Simulation summary

Calculations on WTiS2Se2 (space group Cm) with GFN1-xTB (tight binding) yield a density of electronic states g(E) within roughly 0.2 eV on either side of the Fermi level of 0.449 states/eV per atom.
With PBEsol, we obtain for CuCo2CrO4 (space group C2/m) a density of electronic states g(E) within roughly 0.2 eV on either side of the Fermi level of 0.244 states/eV per atom, a spin polarization near the Fermi level of 15.38 % and a largest single-site spin moment (m_max) of 3.291 Bohr magnetons.
Calculations on Au5Sn (space group R32) (-1.5% biaxial strain in the (0001) plane) with PBE yield a density of electronic states g(E) within roughly 0.2 eV on either side of the Fermi level of 0.260 states/eV per atom, an E(ε) − E(0) of 4.434 meV per atom and a mean in-plane stress σ_∥ (positive = tensile) of -2.638 GPa.
With PW91+SOC, we obtain for silver a density of electronic states g(E) within roughly 0.2 eV on either side of the Fermi level of 0.268 states/eV per atom and an average v_F of 14.27 10⁵ m/s.
Calculations on Zr2TiN3 (space group P-3m1) (-1.5% biaxial strain in the (0001) plane) with PBEsol yield a density of electronic states g(E) within roughly 0.2 eV on either side of the Fermi level of 0.336 states/eV per atom, an E(ε) − E(0) of 7.155 meV per atom and a mean in-plane stress σ_∥ (positive = tensile) of -7.094 GPa.
Calculations on MnCoPtNi (space group Imma) (-1% biaxial strain in the (001) plane) with WC yield a density of electronic states g(E) within roughly 0.2 eV on either side of the Fermi level of 1.242 states/eV per atom, a spin polarization near the Fermi level of 18.92 % and a largest single-site spin moment (m_max) of 2.856 Bohr magnetons.
Calculations on Hf2ZrCN2 (space group I4/mmm) with rSCAN yield a density of electronic states g(E) within roughly 0.2 eV on either side of the Fermi level of 0.239 states/eV per atom.
With WC, we obtain for fcc titanium a density of electronic states g(E) within roughly 0.2 eV on either side of the Fermi level of 1.649 states/eV per atom, an average v_F of 3.563 10⁵ m/s, a shear modulus (VRH average) of 36.48 GPa, a polycrystalline Young's modulus (Hill) of 99.13 GPa, a c11 of 140.0 GPa and a c12 of 105.4 GPa. In the lab, Ti (P63/mmc) shows a shear modulus of 44.8 GPa (polycrystal, annealed) and a Young's modulus of 110 GPa (approximate).
With PBE, we obtain for Sn3SSe5 (space group P3m1) (on the lattice of Pt3SSe5) a density of electronic states g(E) within roughly 0.2 eV on either side of the Fermi level of 0.233 states/eV per atom.
Calculations on Laves phase KBi2 with LAK (remark: doubtful) yield a density of electronic states g(E) within roughly 0.2 eV on either side of the Fermi level of 0.637 states/eV per atom.
With PBEsol, we obtain for TaWS2Se2 (space group P-6m2) (+1.6% uniaxial strain along [11-20]) a density of electronic states g(E) within roughly 0.2 eV on either side of the Fermi level of 0.440 states/eV per atom.
Calculations on ordered W0.5Mo1.5N (space group Imm2) (-1.5% biaxial strain in the (001) plane) with PBE yield a density of electronic states g(E) within roughly 0.2 eV on either side of the Fermi level of 0.519 states/eV per atom, an E(ε) − E(0) of 8.322 meV per atom and a mean in-plane stress σ_∥ (positive = tensile) of -7.776 GPa.